compound; space group; case; functional; remark; result
tetragonal Ca3Cu2O4Cl2; I4/mmm; -1% (100) biaxial strain; PET-OMat-S (machine-learned potential); -; "total energy per atom referenced to zero strain 1.041 meV atom⁻¹; mean in-plane normal stress in the tension-positive convention -1.150 GPa"
tetragonal AuAg2In2 intermetallic; I4mm; -; HSE06 hybrid DFT; doubtful: the k-mesh, or the interpolation on it, may be too coarse; N(E) within ~0.2 eV of E_F 0.295 states/eV per atom
InGa4AlP6; Pmm2; +2% uniaxial strain along [001]; HSE06 hybrid DFT; -; "lattice parameter along the a axis 3.884 Å; b lattice parameter 3.886 Å; c 16.98 Å; crystallographic density D_x 3.930 g/cm3; mean nearest-neighbour (NN) spacing 2.390 Å; shortest P–neighbor distance in the first coordination shell 2.372 Å"
monoclinic zirconium tin selenide (Zr2Sn3Se10); C2/m; +1.6% uniaxial strain parallel to [010]; r²SCAN+D3(BJ); -; "lattice parameter along the a axis 13.96 Å; b lattice parameter 3.865 Å; c 14.68 Å; crystallographic density D_x 5.574 g/cm3; mean nearest-neighbour (NN) spacing 2.687 Å; shortest Zr–neighbor distance in the first coordination shell 2.640 Å"
orthorhombic iron cobalt boride (FeCo3B4); Pmm2; -; DFT (PBEsol); -; volume per atom 7.6 Å3/atom
tetragonal neptunium fluoride (NpF4); I41/amd; -; r2SCAN meta-GGA; -; maximum local spin moment 2.603 μ_B
scheelite SrWO4; -; +3% uniaxial strain parallel to [110]; DFT (PBEsol); doubtful; m_e* 2.90 m0
trigonal titanium cobalt ruthenium silicide (TiCo2RuSi5); P3m1; -; r2SCAN meta-GGA; -; ΔE_f -0.42 eV/atom